optB88-vdW//rev-vdW-DF2 gives the surface reaction SiCl3N(C(CH3)(NCH3))(CH3)(ads) → SiCl2N(C(CH3)(NCH3))(CH3)(ads) + Cl(ads) on CoSi(100) (Co/Si termination) (remark: not checked against measurements; a lower, chelated state may have been missed) a ΔE_rxn (species adsorbed separately) of -1.69 eV.